PET-MAD-S 1.6 (machine-learned potential) gives Si3C2 [Imm2] (at 20 GPa) an average volume per atom of 10.6 A^3/atom.